Computed values

Ti(N(CH3)2)3Cp adsorbed on Si/Ti-terminated C54-TiSi2(131) (axes a < b < c) was studied in r2SCAN+rVV10//rev-vdW-DF2 (remark: the same calculation in rev-vdW-DF2 missed its lab check on binding energies; some starts fell apart, so it may be short-lived), where its harmonic Gibbs free energy of adsorption at 10 Pa and 200 °C equals -0.55 eV, its harmonic Gibbs free energy of adsorption at 10 Pa and 300 °C equals -0.23 eV and its harmonic Gibbs free energy of adsorption at 10 Pa and 400 °C equals 0.09 eV.

H2O adsorbed on Mo(321) was studied in r2SCAN+rVV10//rev-vdW-DF2 (remark: the same calculation in rev-vdW-DF2 missed its lab check on binding energies), where its harmonic Gibbs free energy of adsorption at 10 Pa and 200 °C equals 0.11 eV, its harmonic Gibbs free energy of adsorption at 10 Pa and 300 °C equals 0.32 eV and its harmonic Gibbs free energy of adsorption at 10 Pa and 400 °C equals 0.54 eV.

Within optB88-vdW//rev-vdW-DF2, Al/Sc-terminated Al3Sc(111) with adsorbed CH3CCH (remark: the same calculation in rev-vdW-DF2 missed its lab check on binding energies) is found to have a harmonic Gibbs free energy of adsorption at 10 Pa and 200 °C of -0.96 eV, a harmonic Gibbs free energy of adsorption at 10 Pa and 300 °C of -0.70 eV and a harmonic Gibbs free energy of adsorption at 10 Pa and 400 °C of -0.44 eV.

SiI3CH2CHCH2 adsorbed on Si-terminated NiSi2(111) was studied in r2SCAN+rVV10//rev-vdW-DF2 (remark: the same calculation in rev-vdW-DF2 missed its lab check on binding energies), where its harmonic Gibbs free energy of adsorption at 10 Pa and 200 °C equals 0.15 eV, its harmonic Gibbs free energy of adsorption at 10 Pa and 300 °C equals 0.48 eV and its harmonic Gibbs free energy of adsorption at 10 Pa and 400 °C equals 0.80 eV.

CH3CCH* on tetragonal MoSi2(110) (Mo/Si termination) was studied in RPBE//rev-vdW-DF2 (remark: the same calculation in rev-vdW-DF2 missed its lab check on binding energies), where its harmonic Gibbs free energy of adsorption at 10 Pa and 200 °C equals -0.68 eV, its harmonic Gibbs free energy of adsorption at 10 Pa and 300 °C equals -0.40 eV and its harmonic Gibbs free energy of adsorption at 10 Pa and 400 °C equals -0.12 eV.

Within rev-vdW-DF2, CH3NH2 adsorbed on Al-terminated Al3Ti(110) (remark: this method missed its lab check on binding energies) is found to have a harmonic Gibbs free energy of adsorption at 10 Pa and 200 °C of 0.20 eV, a harmonic Gibbs free energy of adsorption at 10 Pa and 300 °C of 0.44 eV and a harmonic Gibbs free energy of adsorption at 10 Pa and 400 °C of 0.68 eV.

Ni(Me-amd)2 adsorbed on Al/Ni-terminated NiAl(110) (Me-amd: N,N'-dimethylacetamidinate) was studied in rev-vdW-DF2 (remark: this method missed its lab check on binding energies), where its harmonic Gibbs free energy of adsorption at 10 Pa and 200 °C equals -1.59 eV, its harmonic Gibbs free energy of adsorption at 10 Pa and 300 °C equals -1.23 eV and its harmonic Gibbs free energy of adsorption at 10 Pa and 400 °C equals -0.88 eV.

Si/Ti-terminated Ti5Si3(0001) with adsorbed SiCl4 was studied in rev-vdW-DF2 (remark: this method missed its lab check on binding energies; the program warned about an electronic state; some starts fell apart, so it may be short-lived), where its harmonic Gibbs free energy of adsorption at 10 Pa and 200 °C equals -1.13 eV, its harmonic Gibbs free energy of adsorption at 10 Pa and 300 °C equals -0.89 eV and its harmonic Gibbs free energy of adsorption at 10 Pa and 400 °C equals -0.65 eV.

Within optB88-vdW//rev-vdW-DF2, CH3N(CH3)CH2CHNCH3 surface species on a CoSi2(111) slab with silicon termination (remark: the same calculation in rev-vdW-DF2 missed its lab check on binding energies) is found to have a harmonic Gibbs free energy of adsorption at 10 Pa and 200 °C of -0.45 eV, a harmonic Gibbs free energy of adsorption at 10 Pa and 300 °C of -0.13 eV and a harmonic Gibbs free energy of adsorption at 10 Pa and 400 °C of 0.19 eV.

Within r2SCAN+rVV10//rev-vdW-DF2, CH3CH(CH3)CH3 adsorbed on Al-terminated RuAl(100) (remark: the same calculation in rev-vdW-DF2 missed its lab check on binding energies) is found to have a harmonic Gibbs free energy of adsorption at 10 Pa and 200 °C of 0.70 eV, a harmonic Gibbs free energy of adsorption at 10 Pa and 300 °C of 0.91 eV and a harmonic Gibbs free energy of adsorption at 10 Pa and 400 °C of 1.12 eV.

Within rev-vdW-DF2, CH3NCH2 adsorbed on Ni/Si-terminated NiSi(111) (remark: this method missed its lab check on binding energies) is found to have a harmonic Gibbs free energy of adsorption at 10 Pa and 200 °C of -1.02 eV, a harmonic Gibbs free energy of adsorption at 10 Pa and 300 °C of -0.73 eV and a harmonic Gibbs free energy of adsorption at 10 Pa and 400 °C of -0.45 eV.

Within r2SCAN+rVV10//rev-vdW-DF2, Cu(111) with adsorbed CH2CHCCH (remark: the same calculation in rev-vdW-DF2 missed its lab check on binding energies) is found to have a harmonic Gibbs free energy of adsorption at 10 Pa and 200 °C of -0.57 eV, a harmonic Gibbs free energy of adsorption at 10 Pa and 300 °C of -0.30 eV and a harmonic Gibbs free energy of adsorption at 10 Pa and 400 °C of -0.03 eV.

ZrI3 adsorbed on Si-terminated ZrSi2(021) (axes c < a < b) was studied in RPBE//rev-vdW-DF2 (remark: the same calculation in rev-vdW-DF2 missed its lab check on binding energies), where its harmonic Gibbs free energy of adsorption at 10 Pa and 200 °C equals -0.85 eV, its harmonic Gibbs free energy of adsorption at 10 Pa and 300 °C equals -0.56 eV and its harmonic Gibbs free energy of adsorption at 10 Pa and 400 °C equals -0.27 eV.

Within rev-vdW-DF2, a CH3NCH2 surface species on ScSi(010) with Sc and Si in the topmost layer (axis lengths c < a < b) (remark: this method missed its lab check on binding energies; the program warned about an electronic state) is found to have a harmonic Gibbs free energy of adsorption at 10 Pa and 200 °C of -0.53 eV, a harmonic Gibbs free energy of adsorption at 10 Pa and 300 °C of -0.27 eV and a harmonic Gibbs free energy of adsorption at 10 Pa and 400 °C of -0.02 eV.

NH3 adsorbed on Mo/N-terminated β-Mo2N(001) was studied in rev-vdW-DF2 (remark: this method missed its lab check on binding energies; the program warned about an electronic state), where its harmonic Gibbs free energy of adsorption at 10 Pa and 200 °C equals -0.16 eV, its harmonic Gibbs free energy of adsorption at 10 Pa and 300 °C equals 0.06 eV and its harmonic Gibbs free energy of adsorption at 10 Pa and 400 °C equals 0.27 eV.

Al(CH3O)Cl2 surface species on an Al3Ta(110) slab with aluminum termination was studied in RPBE//rev-vdW-DF2 (remark: the same calculation in rev-vdW-DF2 missed its lab check on binding energies), where its harmonic Gibbs free energy of adsorption at 10 Pa and 200 °C equals -0.47 eV, its harmonic Gibbs free energy of adsorption at 10 Pa and 300 °C equals -0.20 eV and its harmonic Gibbs free energy of adsorption at 10 Pa and 400 °C equals 0.08 eV.

Ni(111) with adsorbed CH2C(OH)CHCO was studied in rev-vdW-DF2 (remark: this method missed its lab check on binding energies), where its harmonic Gibbs free energy of adsorption at 10 Pa and 200 °C equals -1.01 eV, its harmonic Gibbs free energy of adsorption at 10 Pa and 300 °C equals -0.71 eV and its harmonic Gibbs free energy of adsorption at 10 Pa and 400 °C equals -0.41 eV.

Within optB88-vdW//rev-vdW-DF2, Al(CH3)2Cp adsorbed on Al-terminated θ-CuAl2(001) (remark: the same calculation in rev-vdW-DF2 missed its lab check on binding energies) is found to have a harmonic Gibbs free energy of adsorption at 10 Pa and 200 °C of 0.49 eV, a harmonic Gibbs free energy of adsorption at 10 Pa and 300 °C of 0.81 eV and a harmonic Gibbs free energy of adsorption at 10 Pa and 400 °C of 1.13 eV.

Within optB88-vdW//rev-vdW-DF2, Si3H8 adsorbed on Co/Si-terminated CoSi(100) (remark: the same calculation in rev-vdW-DF2 missed its lab check on binding energies; an adsorbate has partly split; some starts fell apart, so it may be short-lived) is found to have a harmonic Gibbs free energy of adsorption at 10 Pa and 200 °C of -1.70 eV, a harmonic Gibbs free energy of adsorption at 10 Pa and 300 °C of -1.39 eV and a harmonic Gibbs free energy of adsorption at 10 Pa and 400 °C of -1.08 eV.

Ir(111) with adsorbed BH2Cl was studied in optB88-vdW//rev-vdW-DF2 (remark: the same calculation in rev-vdW-DF2 missed its lab check on binding energies), where its harmonic Gibbs free energy of adsorption at 10 Pa and 200 °C equals -0.68 eV, its harmonic Gibbs free energy of adsorption at 10 Pa and 300 °C equals -0.43 eV and its harmonic Gibbs free energy of adsorption at 10 Pa and 400 °C equals -0.17 eV.

Within RPBE//rev-vdW-DF2, Rh(111) with adsorbed C2H2 (remark: the same calculation in rev-vdW-DF2 missed its lab check on binding energies) is found to have a harmonic Gibbs free energy of adsorption at 10 Pa and 200 °C of -0.86 eV, a harmonic Gibbs free energy of adsorption at 10 Pa and 300 °C of -0.61 eV and a harmonic Gibbs free energy of adsorption at 10 Pa and 400 °C of -0.35 eV.

surface-bound NO on IrSi (011) in the b < a < c axis setting, Si-terminated was studied in optB88-vdW//rev-vdW-DF2 (remark: the same calculation in rev-vdW-DF2 missed its lab check on binding energies), where its harmonic Gibbs free energy of adsorption at 10 Pa and 200 °C equals -0.34 eV, its harmonic Gibbs free energy of adsorption at 10 Pa and 300 °C equals -0.09 eV and its harmonic Gibbs free energy of adsorption at 10 Pa and 400 °C equals 0.17 eV.

Within r2SCAN+rVV10//rev-vdW-DF2, SiCl3N(CH3)2 adsorbed on Si-terminated tetragonal WSi2(112) (remark: the same calculation in rev-vdW-DF2 missed its lab check on binding energies) is found to have a harmonic Gibbs free energy of adsorption at 10 Pa and 200 °C of 0.39 eV, a harmonic Gibbs free energy of adsorption at 10 Pa and 300 °C of 0.68 eV and a harmonic Gibbs free energy of adsorption at 10 Pa and 400 °C of 0.96 eV.

Co(0001) with adsorbed NH3 was studied in r2SCAN+rVV10//rev-vdW-DF2 (remark: the same calculation in rev-vdW-DF2 missed its lab check on binding energies), where its harmonic Gibbs free energy of adsorption at 10 Pa and 200 °C equals 0.16 eV, its harmonic Gibbs free energy of adsorption at 10 Pa and 300 °C equals 0.38 eV and its harmonic Gibbs free energy of adsorption at 10 Pa and 400 °C equals 0.60 eV.

SiH2F2 adsorbed on Si-terminated NbSi2(10-12) was studied in r2SCAN+rVV10//rev-vdW-DF2 (remark: the same calculation in rev-vdW-DF2 missed its lab check on binding energies; some starts fell apart, so it may be short-lived), where its harmonic Gibbs free energy of adsorption at 10 Pa and 200 °C equals 0.30 eV, its harmonic Gibbs free energy of adsorption at 10 Pa and 300 °C equals 0.56 eV and its harmonic Gibbs free energy of adsorption at 10 Pa and 400 °C equals 0.81 eV.

Al/Co-terminated CoAl(110) with adsorbed Al(CH2CHCH2)(CH3)2 was studied in rev-vdW-DF2 (remark: this method missed its lab check on binding energies; a bond is so stretched that an adsorbate may be little more than its pieces; some starts fell apart, so it may be short-lived), where its harmonic Gibbs free energy of adsorption at 10 Pa and 200 °C equals -1.31 eV, its harmonic Gibbs free energy of adsorption at 10 Pa and 300 °C equals -1.02 eV and its harmonic Gibbs free energy of adsorption at 10 Pa and 400 °C equals -0.74 eV.

Within optB88-vdW//rev-vdW-DF2, C2H6 adsorbed on Pt(111) (remark: the same calculation in rev-vdW-DF2 missed its lab check on binding energies) is found to have a harmonic Gibbs free energy of adsorption at 10 Pa and 200 °C of 0.61 eV, a harmonic Gibbs free energy of adsorption at 10 Pa and 300 °C of 0.80 eV and a harmonic Gibbs free energy of adsorption at 10 Pa and 400 °C of 0.98 eV.

H2O adsorbed on the Si-terminated HfSi(210) surface (b < c < a) was studied in rev-vdW-DF2 (remark: this method missed its lab check on binding energies), where its harmonic Gibbs free energy of adsorption at 10 Pa and 200 °C equals 0.13 eV, its harmonic Gibbs free energy of adsorption at 10 Pa and 300 °C equals 0.35 eV and its harmonic Gibbs free energy of adsorption at 10 Pa and 400 °C equals 0.56 eV.

Within r2SCAN+rVV10//rev-vdW-DF2, molecularly adsorbed 1,3-cyclopentadiene on Ru(10-15) (remark: the same calculation in rev-vdW-DF2 missed its lab check on binding energies) is found to have a harmonic Gibbs free energy of adsorption at 10 Pa and 200 °C of -1.85 eV, a harmonic Gibbs free energy of adsorption at 10 Pa and 300 °C of -1.58 eV and a harmonic Gibbs free energy of adsorption at 10 Pa and 400 °C of -1.31 eV.

Within rev-vdW-DF2, AlI adsorbed on Al-terminated γ-TiAl(110) (remark: this method missed its lab check on binding energies) is found to have a harmonic Gibbs free energy of adsorption at 10 Pa and 200 °C of -1.24 eV, a harmonic Gibbs free energy of adsorption at 10 Pa and 300 °C of -1.00 eV and a harmonic Gibbs free energy of adsorption at 10 Pa and 400 °C of -0.75 eV.

Within RPBE//rev-vdW-DF2, CH3 adsorbed on the Si-terminated TiSi(210) surface (b < c < a) (remark: the same calculation in rev-vdW-DF2 missed its lab check on binding energies) is found to have a harmonic Gibbs free energy of adsorption at 10 Pa and 200 °C of -0.15 eV, a harmonic Gibbs free energy of adsorption at 10 Pa and 300 °C of 0.10 eV and a harmonic Gibbs free energy of adsorption at 10 Pa and 400 °C of 0.35 eV.

Al/Ir-terminated IrAl(110) with adsorbed IrCl(CO)3 was studied in RPBE//rev-vdW-DF2 (remark: the same calculation in rev-vdW-DF2 missed its lab check on binding energies; some starts fell apart, so it may be short-lived), where its harmonic Gibbs free energy of adsorption at 10 Pa and 200 °C equals 0.12 eV, its harmonic Gibbs free energy of adsorption at 10 Pa and 300 °C equals 0.42 eV and its harmonic Gibbs free energy of adsorption at 10 Pa and 400 °C equals 0.73 eV.